Simulation summary

We ran DFT-PBEsol on Al2Ga2SbBi3 [Pm] and found that its average distance from the Al site to its 12 nearest neighbors is 3.411 Å.